Formula, Symmetry, Case, Theory, Remark, "Change in the relaxed work of separation per In atom (its segregation energy from the crystal to the new surface, negative if it embrittles) [eV]", Relative change in the relaxed work of separation (from the pure crystal's) [%], Relaxed work of separation (both faces together) [J/m²]
Si, Fd-3m, "cleavage through a sheet of In on Si sites in the (111) plane, 1.95 In per nm² or 1 per 4 primitive cells of the plane, neutral cell, cut between atomic planes 2.36 Å apart", HSE06 on r²SCAN geometries, "not checked against measurements; may depend on the slab's thickness; less certain, as the guest may lift the face's reconstruction", -1.81, -18.5, 2.49